{"compound": "β-K2SO4-type Cs2SeO4", "space_group": "Pnma", "system": "gap: G0W0", "method": "the Bethe-Salpeter equation (on r2SCAN's bands)", "Bethe-Salpeter binding energy E_b of the first singlet exciton [eV]": 2.123, "energy separation from S_1 to the first bright excitonic state [meV]": 1257, "energy of the first non-dark singlet exciton relative to the lowest singlet [meV]": 1257, "E(S_1) − E(T_1) [meV]": 459.7}